Calculated properties

Task: estimate the transition-state theory on r2SCAN+rVV10 result for the reaction In-O + H2 → In-H + H-O of one molecule with one In-O bond in a-InGaZnO4 (at one 2.09 Å bond picked for a low transition state, with the attacked In bonded to 5 O, and the leaving O to 1 Zn and 2 In at angles of 93° and 132° to the bond) (remark: not checked against measurements; a learned potential made the glass; other bonds change too; the search is unsure in glasses with a metal; reducing the cations instead may be far more favourable; includes a lasting rearrangement of the glass; no tunnelling or back reaction).
Answer: log₁₀ k_eff (effective rate per bond in s⁻¹, equilibrium with 1 bar gas, 400 °C) 2.1 and log₁₀ k_eff (effective rate per bond in s⁻¹, equilibrium with 1 bar gas, 900 °C) 4.0

Q: What does optB88-vdW//rev-vdW-DF2 give for the reaction cyclo[CH(SiCl2)CHCHCHCH]* → cyclo[CH(SiCl)CHCHCHCH]* + Cl* on Mo/Si-terminated tetragonal MoSi2(110) (remark: the same calculation in rev-vdW-DF2 missed its lab check)?
A: The activation barrier relative to the adsorbed reactant is 0.04 eV.

Task: estimate the G0W0@ωB97X-D3(BJ)//ωB97X-D3(BJ) result for gaseous NF3 (name: nitrogen trifluoride) (remark: not checked against measurements).
Answer: vertical ionization energy from occupied level 5 (counted from the HOMO, degenerate levels as one) 20.3 eV, vertical ionization energy from occupied level 6 (counted from the HOMO, degenerate levels as one) 21.5 eV, vertical ionization energy from occupied level 7 (counted from the HOMO, degenerate levels as one) 27.1 eV and vertical ionization energy from occupied level 8 (counted from the HOMO, degenerate levels as one) 39.4 eV

Task: estimate the B3LYP-D4/C-PCM result for the intermediate in the aqueous cleavage of the Si-N bond of Si(CH3)(OH)2-NHSiH3 (a cluster model of SiCN) by two HF (3 further explicit waters, etchant at 1 mol/L, its parts already together, associative path; at this point: adduct).
Answer: Si–N distance to the leaving group 2.076 Å, new Si–F bond length 1.711 Å and angle of the new bond relative to the bond to the leaving group 174 deg

Task: estimate the HSE06 result for a Sr-for-Ga substitution (Sr_Ga) in monoclinic GaAl7N8 in Cm, #8 (an ordered alloy) (remark: a lower state may be missing; not checked against measurements).
Answer: 300 K emission peak width (FWHM) for capture of a CBM electron by the 0 charge state 0.61 eV

Task: estimate the r2SCAN ΔSCF on r2SCAN+rVV10 geometries result for a surface O atom (bonded to 3 La, and to Mo of the adsorbate; 0.3 Å above the adsorbate-free surface's top heavy atom) beside intact adsorbed MoO2Cl2 on clean hexagonal La2O3(0001) (coverage 0.83 per nm²) (remark: its lab check passed, but had no case like this; the substrate's O line converged slowly; a little less sure, as it converged slowly).
Answer: oxygen 1s core-electron binding energy shift (ΔCEBE) from the same level in the substrate 1.77 eV and final-state contribution to the O 1s core-level shift relative to the substrate peak 0.12 eV

Task: estimate the r2SCAN result for an In atom (bonded to 4 O at 2.00 to 2.13 Å) in a-InZnO (In:Zn = 5:1) (defect-free, quenched sample 4) (remark: such values missed their lab check, which had only other elements; a learned potential made the glass; the sign means little, as η is near 1).
Answer: quadrupole coupling constant C_Q of ¹¹⁵In -204 MHz and EFG tensor asymmetry 0.95

Task: estimate the PBEsol on r2SCAN geometries result for Cr in an interstitial position (Cr_i) in tetragonal Ti2CN in I41/amd, #141 (an ordered alloy) (remark: not checked against measurements).
Answer: dissolution energy of Cr, referenced to bulk Cr 6.93 eV

Task: estimate the optB88-vdW//rev-vdW-DF2 result for the loss of one H atom from adsorbed SiH(CH3)3 to the Mo(110) surface, leaving Si(CH3)3* and H*, at a (CH3)3CN precoverage of 2.9 per nm² (1.75 nm² cell) (remark: the same calculation in rev-vdW-DF2 missed its lab check on clean surfaces' barriers; the clean surface's value is doubtful; the saddle is mainly another motion than the bond's breaking; the clean surface's cell may differ in width).
Answer: change in apparent activation energy relative to the clean surface, both measured from the gas phase 0.37 eV

Task: estimate the r2SCAN result for tetragonal TiAl in P4/mmm, #123 (L10 structure, in tension along [100], other stresses relaxed) (remark: run without spin, though a magnetic state lies lower at the highest stress).
Answer: bond length d of the most stretched Ti–Ti pair at a tensile strain of 12.5% 2.973 Å

Q: What does HSE06 give for a Cl–N defect pair (Cl_C–N_C) in 4H-SiC (in its lowest form at each charge) (remark: not checked against measurements)?
A: The minimum principal component of the elastic dipole tensor for q = 0 (positive = expansive) is 9.2 eV, the intermediate eigenvalue of the elastic dipole tensor in charge state 0 (positive for lattice expansion) is 15.9 eV and the maximum eigenvalue of the elastic dipole tensor Pij for q = 0 (positive = expansive) is 32.9 eV.

Q: What does G0W0@ωB97X-D3(BJ)//ωB97X-D3(BJ) give for gaseous Ge(OH)(dmamp) (name: (1-dimethylamino-2-methyl-2-propoxo)(hydroxo)germanium)?
A: The vertical ionization energy from occupied level 13 (counted from the HOMO, degenerate levels as one) is 14.9 eV, the vertical ionization energy from occupied level 14 (counted from the HOMO, degenerate levels as one) is 14.9 eV, the vertical ionization energy from occupied level 15 (counted from the HOMO, degenerate levels as one) is 15.2 eV, the vertical ionization energy from occupied level 16 (counted from the HOMO, degenerate levels as one) is 15.9 eV, the vertical ionization energy from occupied level 17 (counted from the HOMO, degenerate levels as one) is 16.7 eV and the vertical ionization energy from occupied level 18 (counted from the HOMO, degenerate levels as one) is 17.8 eV.